Within rev-vdW-DF2//r2SCAN+rVV10, the reaction MoO2(acac)2 → MoO2(acac)* + acac* (opening one of the surface's Si-Si bonds; MoO2(acac)2 = bis(acetylacetonato)dioxomolybdenum) on Si(100)-(2×1) with two H per dimer, one on each dimer atom (2.36 nm² periodic slab model) (remark: not checked against measurements) is found to have a reaction energy (from the separated reactants to the adsorbed products) of -0.21 eV. The reaction Ru(tmm)(CO)3 → Ru(tmm)(CO)2* + CO* (Ru(tmm)(CO)3 = tricarbonyl(trimethylenemethane)ruthenium) at a full inhibitor layer of imidazole (bound by imidazole → C3H3N2* + ½ H2; 3.9 per nm²), less one molecule per cell, on bare TiN(100) (1.78 nm² cell) was studied in optB88-vdW//r2SCAN+rVV10 (remark: not checked against measurements; the inhibitors move aside, over an unknown barrier), where its reaction energy (from the separated reactants to the adsorbed products) equals -1.06 eV. Within rev-vdW-DF2//r2SCAN+rVV10, the reaction RuCpEt(CO)2 → Ru(C5H5)Et(CO)* + CO* (RuCpEt(CO)2 = dicarbonyl(cyclopentadienyl)(ethyl)ruthenium) on clean Co(0001) (0.84 nm² periodic slab model) (remark: not checked against measurements) is found to have a reaction energy (from the separated reactants to the adsorbed products, with the surface annealed) of -2.48 eV. The reaction Si2H6 → SiH2(SiH3)* + H* on bare Ge(100), with buckled dimers (p(2×2)) (1.28 nm² cell) was studied in r2SCAN+rVV10 (remark: not checked against measurements), where its reaction energy (from the separated reactants to the adsorbed products) equals -1.52 eV. Within RPBE//r2SCAN+rVV10, the reaction Rh(acac)3 → C15H20O6Rh* + H* (by C-H scission; Rh(acac)3 = tris(acetylacetonato)rhodium) on bare Ru(0001) (1.57 nm² cell) (remark: not checked against measurements) is found to have a reaction energy (from the separated reactants to the adsorbed products, with the surface annealed) of 0.81 eV. The reaction [C7H5O2]* + Ru(tmm)(CO)3 → [C7H5O2]Ru(tmm)(CO)2* + CO (Ru(tmm)(CO)3 = tricarbonyl(trimethylenemethane)ruthenium) at a full inhibitor layer of benzoic acid (bound by PhCOOH + OH* → C7H5O2* + H2O; 3.4 per nm²), less one molecule per cell, on amorphous SiO2 with 4.1 OH per 100 Å² of surface (1.45 nm² periodic slab model) was studied in ωB97M-V//r2SCAN+rVV10 (remark: not checked against measurements; one patch of a glass that a learned potential made; the slab has a lower form), where its reaction energy (from the separated reactants to the adsorbed products) equals 0.33 eV and its reaction energy (from the separated reactants to the separated products) equals 0.46 eV. Within r2SCAN+rVV10, the reaction Ru(acac)3 → Ru(acac)2* + acac* (Ru(acac)3 = tris(acetylacetonato)ruthenium) on clean W(110) (1.48 nm² periodic slab model) (remark: not checked against measurements; a structure isn't fully relaxed) is found to have a reaction energy (from the separated reactants to the adsorbed products) of -7.28 eV. The reaction [C4H9S]* + Ru(EtCp)2 → EtCp* + [C4H9S]Ru(EtCp) (Ru(EtCp)2 = bis(ethylcyclopentadienyl)ruthenium) at a full inhibitor layer of butanethiol (bound by BuSH + OH* → C4H9S* + H2O; 3.8 per nm²), less one molecule per cell, on disordered RuO2/Ru(0001) with 3.8 OH nm⁻², a stand-in for ruthenium's native oxide (1.57 nm² periodic slab model) was studied in r2SCAN+rVV10 (remark: not checked against measurements; its electronic state is in doubt; one patch of a glass that a learned potential made; the reference layer relaxed to a lower form), where its reaction energy (from the separated reactants to the separated products) equals 3.21 eV. The reaction Mo(C6H6)(C6H6·H)* + H2 → Mo(C6H6·H)(H2)* + C6H6 (with the co-reactant's H-H bond parted) on β-Si3N4(0001) with 6.0 OH and 6.0 NH per nm², carrying the product of O-H* + Mo(C6H6)2 → O-Mo(C6H6)(C6H6·H)* (1.50 nm² periodic slab model) was studied in HSE06-D3(BJ)//r2SCAN+rVV10 (remark: not checked against measurements; the slab has a lower form), where its reaction energy (from the separated reactants to the adsorbed products) equals -0.10 eV, its reaction energy (from the separated reactants to the separated products) equals 0.32 eV and its desorption energy of the gaseous product equals 0.42 eV. The reaction O-H* + Hf(NMe2)4 → O-Hf(NMe2)3* + HNMe2 (Hf(NMe2)4 = tetrakis(dimethylamido)hafnium) at a full inhibitor layer of aniline (bound by aniline + OH* → C6H6N* + H2O; 3.3 per nm²) on hydroxylated hexagonal La2O3(0001) (10.0 OH/nm²) (1.20 nm² periodic slab model) was studied in r2SCAN+rVV10 (remark: not checked against measurements; a product has no bond to the surface, and might desorb; a surface atom is drawn up, over an unknown barrier; the slab has a lower form; the surface has many forms, and lower ones may exist), where its reaction energy (from the separated reactants to the adsorbed products) equals 1.29 eV. The reaction O-[C5H10F3Si]* + Hf(NMe2)4 → O-Hf(NMe2)3* + [C5H10F3Si]NMe2 (Hf(NMe2)4 = tetrakis(dimethylamido)hafnium) at a full inhibitor layer of (dimethylamino)dimethyl(3,3,3-trifluoropropyl)silane (bound by SiMe2(C2H4CF3)(NMe2) + H* → SiC5H10F3* + C2H7N; 1.7 per nm²) on amorphous HfO2 with 6.7 OH per 100 Å² of surface (1.19 nm² periodic slab model) was studied in ωB97M-V//r2SCAN+rVV10 (remark: not checked against measurements; one patch of a glass that a learned potential made; other bonds change too), where its reaction energy (from the separated reactants to the adsorbed products) equals -0.91 eV and its reaction energy (from the separated reactants to the separated products) equals -0.22 eV. The reaction Ru(cymene)(chd·H)* + H2 → RuH(cymene)* + chd·H2 on amorphous TiO2 with 4.1 OH/nm² after O-H* + Ru(cymene)(chd) → O-Ru(cymene)(chd·H)* (1.46 nm² periodic slab model) was studied in HSE06-D3(BJ)//r2SCAN+rVV10 (remark: not checked against measurements; one patch of a glass that a learned potential made), where its reaction energy (from the separated reactants to the adsorbed products) equals 0.17 eV, its reaction energy (from the separated reactants to the separated products) equals 1.15 eV, its reaction energy (from the separated reactants to the separated products, with the surface annealed) equals 1.03 eV and its desorption energy of the gaseous product equals 0.98 eV. The reaction Si(nPr)(OMe)3 → C6H15O3Si* + H* (by C-H scission, on the surface's metal atoms; Si(nPr)(OMe)3 = trimethoxy(propyl)silane) on bare cubic TaN(100), distorted (1.54 nm² cell) was studied in rev-vdW-DF2//r2SCAN+rVV10 (remark: not checked against measurements; a structure isn't fully relaxed; its electronic state is in doubt; the ideal slab's distortion is peculiar to this cell), where its reaction energy (from the separated reactants to the adsorbed products) equals -2.99 eV. Within optB88-vdW//r2SCAN+rVV10, the reaction Ru(PhEt)* + H2 → Ru(H2)* + PhEt on amorphous WO3 with 4.1 OH per nm² (a model of tungsten's native oxide), carrying the product of Ru(PhEt)(Et-chd) → Ru(PhEt)* + Et-chd (1.46 nm² periodic slab model) (remark: not checked against measurements; its electronic state is in doubt; one patch of a glass that a learned potential made; the precursor's own reaction is doubtful) is found to have a reaction energy (from the separated reactants to the separated products) of 2.21 eV. Within r2SCAN+rVV10, the reaction Ru(EtCp)2 → C14H17Ru* + H* (by C-H scission; Ru(EtCp)2 = bis(ethylcyclopentadienyl)ruthenium) at a full inhibitor layer of 1-hexene (bound by BuCHCH2 → C6H11* + ½ H2; 2.7 per nm²), less one molecule per cell, on bare Cu(111) (1.48 nm² cell) (remark: not checked against measurements) is found to have a reaction energy (from the separated reactants to the adsorbed products) of -0.93 eV. The reaction F* + HfCl4 → Cl* + HfFCl3 at a full inhibitor layer of aniline (bound by aniline → aniline*; 0.9 per nm²) on amorphous Al2O3 with a surface F density of 7.2 nm⁻² (1.11 nm² periodic slab model) was studied in ωB97M-V//r2SCAN+rVV10 (remark: not checked against measurements; in the adsorbed product the ligand only bridges to the surface; one patch of a glass that a learned potential made; the slab has a lower form), where its reaction energy (from the separated reactants to the adsorbed products) equals -1.51 eV. Within RPBE//r2SCAN+rVV10, the reaction Ru(dmbd)(CO)3 → C9H9O3Ru* + H* (by C-H scission; Ru(dmbd)(CO)3 = tricarbonyl(2,3-dimethylbutadiene)ruthenium) on clean (110) surface of NiAl (0.92 nm² periodic slab model) (remark: not checked against measurements; other bonds change too) is found to have a reaction energy (from the separated reactants to the adsorbed products) of 1.40 eV. The reaction Ru(cymene)(chd·H)* + H2 → RuH(cymene)(chd·H)* + H* (with that H on an atom that held the fragment) on amorphous Ta2O5 with 4.7 OH/nm² after O-H* + Ru(cymene)(chd) → O-Ru(cymene)(chd·H)* (1.27 nm² periodic slab model) was studied in rev-vdW-DF2//r2SCAN+rVV10 (remark: not checked against measurements; a product has no bond to the surface, and might desorb; one patch of a glass that a learned potential made; other bonds change too; the slab has a lower form), where its reaction energy (from the separated reactants to the adsorbed products) equals -0.42 eV. The reaction O-H* + Ru(cymene)(chd) → O-Ru(cymene)(chd·H)* (Ru(cymene)(chd) = (1,3-cyclohexadiene)(p-cymene)ruthenium) on hydroxylated monoclinic ZrO2(-111), with 4.5 bridging OH per nm² (1.33 nm² cell) was studied in optB88-vdW//r2SCAN+rVV10 (remark: not checked against measurements), where its reaction energy (from the separated reactants to the adsorbed products) equals -0.46 eV. The reaction O-H* + Ru(dmbd)(CO)3 → O-Ru(CO)3(dmbd·H)* (Ru(dmbd)(CO)3 = tricarbonyl(2,3-dimethylbutadiene)ruthenium) on 4H-SiC(0001) with each outermost Si atom capped by a single OH (0.98 nm² periodic slab model) was studied in optB88-vdW//r2SCAN+rVV10 (remark: not checked against measurements; on the hexagonally stacked one of this polytype's two terraces), where its reaction energy (from the separated reactants to the adsorbed products) equals 0.56 eV. Within rev-vdW-DF2//r2SCAN+rVV10, the reaction O-H* + MoO2Cl2 → O-MoO2Cl* + HCl at a full inhibitor layer of pyridine (bound by pyridine → C5H4N* + H*; 2.0 per nm²), less one molecule per cell, on Mo native oxide, modeled as a-MoO3 with 4.1 OH/nm² (1.46 nm² periodic slab model) (remark: not checked against measurements; a structure isn't fully relaxed; one patch of a glass that a learned potential made) is found to have a reaction energy (from the separated reactants to the adsorbed products) of -1.06 eV. The reaction Mo(cht)(CO)3 → Mo(cht)(CO)2* + CO* (Mo(cht)(CO)3 = tricarbonyl(cycloheptatriene)molybdenum) at a full inhibitor layer of acetic acid (bound by AcOH → C2H3O* + O* + ½ H2; 3.9 per nm²), less one molecule per cell, on clean Mo(110) (1.54 nm² periodic slab model) was studied in r2SCAN+rVV10 (remark: not checked against measurements), where its reaction energy (from the separated reactants to the adsorbed products) equals -2.00 eV. Within HSE06-D3(BJ)//r2SCAN+rVV10, the reaction Si-H* + MoCl5 → Si-MoCl4* + HCl on Si0.5Ge0.5(100)-(2×1):H (1 H per dimer atom) (1.22 nm² periodic slab model) (remark: not checked against measurements; one random arrangement of the alloy) is found to have a reaction energy (from the separated reactants to the adsorbed products) of -1.11 eV, a reaction energy (from the separated reactants to the separated products) of -0.81 eV and a desorption energy of the gaseous product of 0.30 eV.